* Mg2Cd2HgTe5 in No. 160, at 3 gigapascals: HSE06 (remark: without LO-TO splitting) highest-frequency Γ mode without LO–TO splitting 294 cm⁻¹